We ran r2SCAN+rVV10 on Ta2C(0001) on top of ScGe(111) and found that its separation work is 3.75 J/m2, its d_min (film–substrate) is 2.59 angstrom and its V_CPD is 0.882 eV. When Fm-3m Pd(110) on P-3m1 SrMg2As2(0001) is calculated with r2SCAN+rVV10 with HSE06 band edges (remark: this method failed a lab check: a barrier's change between two metals on one substrate), the Schottky barrier Φ_n is 1.13 eV and the Schottky barrier Φ_p is 0.726 eV.